Compound  Symmetry  Case  Method  Specific surface energy [J/m²]
Zr2LiTe3  P63/mmc  (0001) facet  r2SCAN+rVV10  0.52
yttrium palladium bismuthide  P4/nmm  (0 0 1) facet  r2SCAN+rVV10  0.68